Simulation summary

## WTiCa<sub>2</sub>O<sub>6</sub> (P2<sub>1</sub>/c)
r2SCAN results
shear modulus of elasticity: 90 GPa
Young modulus: 233 GPa

## Ca<sub>2</sub>SiO<sub>4</sub> (Imma)
r2SCAN+rVV10 results
shear modulus of elasticity: 66 GPa
Young modulus: 170 GPa
experiment: Ca2SiO4 (phase not stated): Young's modulus = 140 GPa

## GaTlF<sub>6</sub> (R-3)
r2SCAN+rVV10 results
shear modulus of elasticity: 27 GPa
Young modulus: 66 GPa

## Cu<sub>2</sub>Y<sub>2</sub>O<sub>5</sub> (Pna2<sub>1</sub>)
r2SCAN+U results
shear modulus of elasticity: 54 GPa
Young modulus: 143 GPa

## trirutile NiSb<sub>2</sub>O<sub>6</sub>
r2SCAN+U results
shear modulus of elasticity: 103 GPa
Young modulus: 263 GPa

## Y3AsTe2 (I4/mmm)
r2SCAN+rVV10 results
shear modulus of elasticity: 40 GPa
Young modulus: 100 GPa

## CdO<sub>2</sub>H<sub>2</sub> (P-3m1)
r2SCAN+rVV10 results
shear modulus of elasticity: 27 GPa
Young modulus: 69 GPa

## Cu<sub>6</sub>NaO<sub>8</sub> (Fm-3m)
r2SCAN results
shear modulus of elasticity: 44 GPa
Young modulus: 121 GPa

## CdCu<sub>2</sub>GeTe<sub>3</sub>Se (Cm)
r2SCAN+rVV10 results
shear modulus of elasticity: 23 GPa
Young modulus: 61 GPa

## NbCr<sub>2</sub>O<sub>6</sub> (P4<sub>2</sub>/mnm)
r2SCAN results
shear modulus of elasticity: 114 GPa
Young modulus: 294 GPa

## κ-Mo<sub>4</sub>Zr<sub>9</sub>B
r2SCAN results
shear modulus of elasticity: 48 GPa
Young modulus: 128 GPa

## Tl2ThSe3 (P21/m)
r2SCAN+rVV10 results
shear modulus of elasticity: 16 GPa
Young modulus: 41 GPa

## InNi<sub>2</sub>Sc<sub>2</sub> (Cmmm)
r2SCAN results
shear modulus of elasticity: 40 GPa
Young modulus: 105 GPa

## BiIn (F-43m)
r2SCAN+rVV10 results
shear modulus of elasticity: 16 GPa
Young modulus: 43 GPa

## KPd4Sn2 (I4/mcm)
r2SCAN results
shear modulus of elasticity: 20 GPa
Young modulus: 56 GPa

## HgAu<sub>2</sub>Sm<sub>2</sub> (P4/mbm)
r2SCAN+rVV10 results
shear modulus of elasticity: 27 GPa
Young modulus: 75 GPa